Calculated properties

Formula & Symmetry & System & Functional & Remark & Result \\
\hline
Sc2RhZn(110) slab & Fm-3m, cubic & slab thickness = 6.9 Å & HSE06 & - & electronic DOS in a window of about ±0.2 eV centered on the Fermi energy 0.553 states/eV per atom \\
TaTi2SiC4(11-20) slab & P3m1, trigonal & slab thickness = 8.2 Å & AM05 & - & electronic DOS in a window of about ±0.2 eV centered on the Fermi energy 0.231 states/eV per atom \\
VRh(100) slab & Cmmm, orthorhombic & slab thickness = 8.6 Å & r2SCAN+SOC & - & electronic DOS in a window of about ±0.2 eV centered on the Fermi energy 1.068 states/eV per atom \\
Ag2SbS3(010) slab & Imm2, orthorhombic & slab thickness = 11.8 Å & LDA & doubtful: the cell's symmetry or starting geometry may have kept it from a lower structure & electronic DOS in a window of about ±0.2 eV centered on the Fermi energy 0.281 states/eV per atom \\
FePt3(10-11) slab & P6_3/mmc, hexagonal & slab thickness = 9.7 Å & r2SCAN & - & electronic DOS in a window of about ±0.2 eV centered on the Fermi energy 0.793 states/eV per atom; spin polarization around the Fermi energy -17.91 %; maximum site-projected spin moment 3.567 μB \\
Ca2CuAl3(10-10) slab & P6_3/mmc, hexagonal & slab thickness = 14.5 Å & PBEsol & - & electronic DOS in a window of about ±0.2 eV centered on the Fermi energy 0.511 states/eV per atom \\
TiTaMo2 & Cmcm & - & r2SCAN+SOC & - & electronic DOS in a window of about ±0.2 eV centered on the Fermi energy 1.240 states/eV per atom \\
Mg2Tl & P-62m, hexagonal & - & rVV10+SOC & - & electronic DOS in a window of about ±0.2 eV centered on the Fermi energy 0.423 states/eV per atom \\